zirconium niobium oxide (ZrNbO4) in P4/mmm by LDA → N(E) within ~0.2 eV of E_F 0.734 states/eV per atom
palladosilicide (palladium silicide), (0001)-plane biaxial strain: -3% by PBEsol → N(E) within ~0.2 eV of E_F 0.221 states/eV per atom
Ce2Al2GeSi in Imm2 by PBE → N(E) within ~0.2 eV of E_F 2.240 states/eV per atom, spin polarisation near the Fermi level 79.00 %, maximum spin magnetic moment on a single atom 0.717 Bohr magnetons
Nb2Zr2CN in P4mm by PBEsol → N(E) within ~0.2 eV of E_F 0.687 states/eV per atom, polarization-averaged intraband plasma energy 4.297 eV, free-carrier plasma energy in the ab plane 4.978 eV, intraband plasma frequency ω_p (E ∥ c) 2.411 eV, orientationally averaged ρλ figure of merit 11.65 10⁻¹⁶ Ω m², ρλ figure of merit for basal-plane transport 9.145 10⁻¹⁶ Ω m²
SrCa in Pm-3m by LDA → N(E) within ~0.2 eV of E_F 1.408 states/eV per atom, mean magnitude of the group velocity on the Fermi surface 2.451 10⁵ m/s
A15 Nb3Al in Pm-3n, -2% biaxial strain in the (001) plane by PBEsol → N(E) within ~0.2 eV of E_F 1.257 states/eV per atom, strain-induced change in total energy 9.654 meV atom⁻¹, average in-plane stress (tensile positive) -6.044 GPa
Na6CS in R-3m by PBE → N(E) within ~0.2 eV of E_F 0.148 states/eV per atom
intermetallic ScAg2Mg in Fm-3m by WC → N(E) within ~0.2 eV of E_F 0.673 states/eV per atom, mean magnitude of the group velocity on the Fermi surface 5.217 10⁵ m/s